{"compound": "wurtzite ZnS", "space_group": "P63mc", "system": "started as wurtzite", "method": "DFT-PBEsol", "energy relative to the P3m1 structure [meV/atom]": 2.15}